Simulation summary

LDA gives TaCo$_{2}$ (No. 227) (remark: doubtful; without LO-TO splitting) a top zone-centre optical mode of 384 cm-1. optB88-vdW predicts that Al$_{2}$Se$_{3}$S$_{2}$ (No. 8) has an effective mass of electrons of 0.61 mₑ. HSE06 gives PbRhF6 (R-3m) (on the lattice of BaRhF6) a net spin moment of 0.12 μ_B/atom. PBE0 predicts that TlPbIBr$_{2}$ (No. 36) has a calculated bandgap energy of 3.91 eV.